Calculated properties

## Co$_{3}$PdNi (#160), (11$\bar{2}$0) facet, 8.9 Å film
DFT (PBEsol) results
work function: 4.6 eV

## Au$_{2}$Al, thin film exposing the (110) face, about 8 Å thick, with In for the outermost Al
vdW-DF3-opt2 results
work function: 4.5 eV

## AuIn (#194), (10$\bar{1}$0) facet, 7.4 Å film
r2SCAN+SOC results
work function: 4.0 eV

## BaIn$_{3}$Bi$_{2}$ (#12), (001) facet, 7.9 Å film
rev-vdW-DF2 results
work function: 3.1 eV

## Ca$_{4}$IrPt (#15), (001) facet, 7.8 Å film
DFT (LDA) results
work function: 2.4 eV

## In6Sn7 (R-3m), (10-11) surface, 10.9 Å film
DFT (PBEsol) results
remark: doubtful: the cells may differ in a second way, such as a distortion that only some of them made, so their differences needn't come from the stated change
work function: 4.0 eV

## Hf2GaN (R-3m), (11-20) surface, 9.5 Å film
BLYP results
work function: 2.7 eV

## V$_{4}$W$_{3}$Cr (#123), (110) facet, 8.5 Å film
r2SCAN+rVV10 results
work function: 5.0 eV

## MnSb2 (Pa-3), (111) surface, 7.5 Å film
vdW-DF-cx results
work function: 4.5 eV

## Sn$_{2}$Te$_{3}$ (#166), 2D form, 2 layers
DFT (LDA) results
work function: 5.0 eV

## HfVO$_{4}$ (#47), (100) facet, 7.7 Å film
DFT (r2SCAN) results
work function: 4.3 eV

## Au$_{7}$Ag$_{2}$In$_{2}$ (#12), (110) facet, 6.2 Å film
DFT (r2SCAN) results
remark: doubtful: the cells may differ in a second way, such as a distortion that only some of them made, so their differences needn't come from the stated change
work function: 4.6 eV

## Ni$_{2}$Ga$_{2}$Al (#164), (11$\bar{2}$0) facet, 8.0 Å film
DFT (r2SCAN) results
work function: 4.8 eV

## Hf2IrPd, (001) film, about 9 Å thick (on the ordered crystal's own axes), with Co for the outermost Ir
DFT (PBEsol) results
work function: 4.0 eV

## Rh$_{5}$Zn (#123), (101) facet, 13.1 Å film
DFT (r2SCAN) results
work function: 4.6 eV

## Zr$_{2}$InN (#63), (001) facet, 6.9 Å film
DFT (PBEsol) results
work function: 3.5 eV

## Lu2Ni2In (P4/mbm), (100) surface, 3.6 Å film
DFT (PBEsol) results
work function: 3.0 eV

## NbPtSi (#62), (010) facet, 9.5 Å film
DFT (PBEsol) results
work function: 4.7 eV

## Sr$_{2}$Sn$_{2}$Bi (#65), (110) facet, 4.4 Å film
DFT (PBEsol) results
work function: 3.4 eV

## MgIn2P2 (P63/mmc), (10-10) surface, 13.6 Å film
DFT (LDA) results
work function: 4.9 eV

## NbVMn$_{2}$, thin film exposing the (110) face, about 10 Å thick, with Co for the outermost Mn
DFT (r2SCAN) results
work function: 4.3 eV

## La$_{2}$Y$_{2}$Ge$_{2}$O (#139), (100) facet, 9.1 Å film
DFT (r2SCAN) results
work function: 3.0 eV

## Rh$_{2}$Pt (#139), (101) facet, 10.5 Å film
HSE12 results
work function: 4.8 eV

## ordered Ti$_{2}$CS$_{0.5}$Se$_{0.5}$ (#187), (11$\bar{2}$0) facet, 4.8 Å film
DFT (r2SCAN) results
work function: 4.0 eV